Simulation summary

VRh2Pt (space group Ama2) was studied in r2SCAN, where its formation enthalpy equals -0.5 eV/atom.
Sr6MgAg (space group I4/mmm) was studied in PBEsol, where its formation enthalpy equals 0.0 eV/atom.
Pd2In3Pb (space group No. 42) was studied in r2SCAN, where its formation enthalpy equals -0.4 eV/atom.
Within SevenNet-0 (machine-learned potential), NbTa2NiAl8 (space group Fmmm) is found to have a formation enthalpy of -0.4 eV/atom.